Calculated properties

- Co₂NiCu in P3m1, trigonal, (112̄0)-oriented surface, 3.7 Å thick film: HSE06 magnetic moment per atom 1.23 μB per atom
- Sc₄Pt₂AgCu in R3̄m, rhombohedral, neutral Cu on the Ag site (CuAg), 32-atom supercell, referenced to the pure elements: r2SCAN+SOC (remark: doubtful: it includes the strain energy of another functional's geometry) defect formation energy -0.05 eV
- MnAl in Pm3̄m, cubic, (110)-oriented surface, 14.4 Å thick film: r2SCAN density of states within about 0.2 eV of the Fermi energy 0.472 states/eV per atom, degree of spin polarisation around EF -40.20 %, maximum local spin moment 3.908 μB
- rock-salt CdO, Br-on-O substitution (BrO), site fraction 1/16: MS-PBEl (remark: doubtful: it includes the strain energy of another functional's geometry) energy of substitution 2.68 eV